DFT results

## Si3Ge (P-4m2 phase) in which phosphorus substitutes for 1.04% of the silicon (3.8×10²⁰ P atoms per cubic centimeter), ordered alloy, neutral-dopant supercell, site adjacent to 4 Si atoms, cell held at the pristine r2SCAN lattice, -42m point symmetry at the site, spin-orbit coupling omitted
LAK on r2SCAN geometries results
remark: the same calculation in HSE06 missed its lab check; another form is close in energy, and other methods may prefer it
Drude effective mass in the c direction of the dopant-free host with the same number of electrons in rigid bands: 0.368 mₑ
conductivity effective mass perpendicular to c (pristine host, rigid-band model, same electron density): 0.487 mₑ

## a-Ga2O3, O atom (bonded to 3 Ga; 3.77 Å from the defect) at an O vacancy holding one H (charge +1; as H on metal; the missing O was bonded to 3 Ga; nearest metals Ga at 1.9 Å, Ga at 1.9 Å, Ga at 2.2 Å, Ga at 3.2 Å and Ga at 3.4 Å)
r²SCAN results
remark: such values missed their lab check; a learned potential made the glass
C_Q(¹⁷O): 6.56 MHz
EFG asymmetry parameter η: 0.23

## cluster of 4 Rh atoms on the bare monoclinic WO3(001) surface, minimum-energy configuration found, non-reacted with the surface
PBEsol results
remark: the same calculation in r2SCAN+rVV10 missed its lab check
E_b = [n E_adatom/slab − E_cluster/slab − (n − 1) E_slab]/n: 0.54 eV
ΔE per atom relative to bulk metal: 2.22 eV
cohesive energy per atom of the adsorbed cluster, including its bonding to the surface, vs. free atoms (positive = bound): 4.46 eV
ΔE of fission into supported clusters of size 2 and 2: 1.99 eV

## hexagonal La2O3(0001) dosed from the pristine state to 3.3 adsorbed HBr per nm², removal of one surface atom as LaBr3(g), 1.20 nm^2 surface supercell
RPBE//r2SCAN+rVV10 results
remark: not checked against measurements; a rebuilt layer, which a real surface needn't reach; an upper bound
lowest removal energy found among the sites, with any ligands supplied by the surface: 5.35 eV